formula; space group; system; theory; WF [eV]
Zr2BTe; P63/mmc; (11-20) surface, 3.6 Å film; DFT-HSE06; 4.3